DFT results

When SiHI2 adsorbed on Si-terminated CoSi2(111) precovered with 3.6 CO per nm² (1.12 nm² cell) is calculated with rev-vdW-DF2, the minimum adsorbate–surface Si–Co distance is 2.25 Å, the nearest-neighbor distance from adsorbate Si to surface Si is 2.75 Å, the minimum adsorbate–surface I–Si distance is 3.02 Å, the longest I-Si bond length in the adsorbate is 2.60 Å and the Si-H bond length of the adsorbed species is 1.50 Å.
When a stack of two WSSe monolayers with opposing dipoles (Se-W-S/S-W-Se) in the AbA BcB arrangement (compressed along the stacking direction at 8 GPa, stacking written bottom first, anions in caps) is calculated with optB86b-vdW (remark: not checked against measurements), the potential step ΔV (upper minus lower vacuum) is -160.6 mV, the interlayer shear mode frequency in the rigid-layer approximation is 30.8 cm^-1, the ω_LBM (rigid layers) is 55.1 cm^-1, the VB1–VB2 splitting at K is 180 meV and the avg. ESP at upper-layer atoms minus avg. ESP at lower-layer atoms is -159.6 mV.
When the etch step *Zn + *OH + HF(g) + NH3(g) → *Zn-F + H2O(g) + NH3(g) (HF turning OH into H2O, with NH3 as the proton's relay) on hydroxylated wurtzite ZnO(0001), with 5.6 bridging OH per nm² (1.08 nm² cell) is calculated with rev-vdW-DF2//r²SCAN+rVV10 (remark: not checked against measurements; the polar slab has an unscreened field), the combined adsorption energy E_ads of both molecules in the pre-reaction complex (negative if favourable) is -1.06 eV, the energy of the separated products relative to the separated reactants is -0.23 eV, the E(separated products) − E(separated reactants) at the best site found is -0.47 eV and the relative energy of the adsorbed product state (separated reactants = 0) is -2.06 eV.
We ran RPBE//r²SCAN+rVV10 on the etch step (*O)SiF3 + HF(g) + HF(g) → *OH + HF(g) + SiF4(g) (HF breaking the last Si-O back bond, with a second HF as the proton's relay; once the site has reacted with 2 HF; the site also has a dative bond to *NH2) on amorphous Si2N2O surface with 1.7 NH2/nm², 3.4 OH/nm² and 3.4 NH/nm² (the Si atom with initial neighbours F 1.64 Å, F 1.64 Å, F 1.67 Å, N 1.75 Å, O 1.77 Å, cleaving its 1.77 Å bond, 1.18 nm² slab cell) (remark: r2SCAN+rVV10 missed its lab check on barriers; a higher saddle may lie on the way; a proton is already shared or passed in the adsorbed state; its edge-sharing tetrahedra may be unusually reactive; one patch of a glass that a learned potential made; one site of one small amorphous model; other bonds change too; the reference surface relaxed to a lower form; the relay never takes the proton; the surface is metastable, as it has a lower form) and found that its intrinsic activation barrier (referenced to the adsorbed reactants) is 2.00 eV.